DFT results

Within r²SCAN+rVV10 shifted to the HSE06 gap, trigonal HgInSI in P3m1 is found to have a computed excess of the optical onset over the energy gap of 0.07 eV, an optical absorption edge at 10 μm⁻¹ (direct transitions only) of 3.04 eV, a 589 nm absorption coefficient due to k-conserving transitions of 3.4 per μm and a theoretical maximum power conversion efficiency of a 0.5 μm thick solar cell from direct absorption of 28.2 %. Within r²SCAN+rVV10 shifted to the HSE06 gap, monoclinic cesium copper chromium sulfide Cs2CuCrS4 in C2/c is found to have a computed excess of the optical onset over the energy gap of 0.09 eV, an optical absorption edge at 10 μm⁻¹ (direct transitions only) of 2.29 eV, a 589 nm absorption coefficient due to k-conserving transitions of 6.2 per μm and a theoretical maximum power conversion efficiency of a 0.5 μm thick solar cell from direct absorption of 24.5 %. monoclinic calcium lead tin sulfide CaPbSn2S4 in P2/m was studied in r²SCAN+rVV10 shifted to the HSE06 gap, where its computed excess of the optical onset over the energy gap equals 0.22 eV, its optical absorption edge at 10 μm⁻¹ (direct transitions only) equals 1.71 eV, its 589 nm absorption coefficient due to k-conserving transitions equals 23 per μm and its theoretical maximum power conversion efficiency of a 0.5 μm thick solar cell from direct absorption equals 7.1 %. orthorhombic strontium aluminum ruthenium oxide Sr4AlRuO8 in Cmmm was studied in r²SCAN shifted to the HSE06 gap, where its computed excess of the optical onset over the energy gap equals 0.25 eV, its optical absorption edge at 10 μm⁻¹ (direct transitions only) equals 2.92 eV, its 589 nm absorption coefficient due to k-conserving transitions equals 0.00 per μm and its theoretical maximum power conversion efficiency of a 0.5 μm thick solar cell from direct absorption equals 7.8 %.